DFT results

Q: What does HSE06+D3 give for C3H9ClSi [P21/m]?
A: The calculated direct gap Eg,dir is 7.240 eV.

Task: estimate the DD-RSH-CAM result for C2H2N4O12 [P21/c] (+2.4% biaxial strain in the (010) plane).
Answer: calculated direct gap Eg,dir 9.562 eV

Q: What does rev-vdW-DF2 give for As4SeO7 [P-1] (on the lattice of P4SeO7)?
A: The calculated direct gap Eg,dir is 1.844 eV.

Q: What does HSE12s give for Zr2NbVO8F2 [Cm]?
A: The calculated direct gap Eg,dir is 4.970 eV.

Q: What does HSE06 hybrid DFT give for PbSnBeSe3 [P21/m]?
A: The calculated direct gap Eg,dir is 1.832 eV.

Task: estimate the HSE06 hybrid DFT result for Cu2HgSiO4 [Pmn21] (-1.5% uniaxial strain along [010]).
Answer: calculated direct gap Eg,dir 0.240 eV

Q: What does HSE06 hybrid DFT give for Ga3AlPAs3 [Pmm2] (-3% uniaxial strain along [100])?
A: The calculated direct gap Eg,dir is 1.727 eV, the E_strain is 8.665 meV per atom and the uniaxial stress (tension positive) is -4.114 GPa.

Task: estimate the r²SCANh result for Cu2SiSe3 [Cc].
Answer: calculated direct gap Eg,dir 1.401 eV

Task: estimate the DFT (PBEsol) result for HgCd3Zn4Te8 [R3m] (+2.4% shear strain between [0001] and [1-100]).
Answer: calculated direct gap Eg,dir 0.467 eV

Q: What does r²SCAN+rVV10 give for C10H10O2S2 [C2/c] (+1.5% biaxial strain in the (010) plane, other dimensions held)?
A: The calculated direct gap Eg,dir is 3.813 eV.

Task: estimate the B3LYP result for BiAs3Se6 [P21/m].
Answer: calculated direct gap Eg,dir 1.757 eV

Q: What does DD-r²SCANH give for C6H14O5 [C2] (at 6 GPa)?
A: The calculated direct gap Eg,dir is 9.989 eV.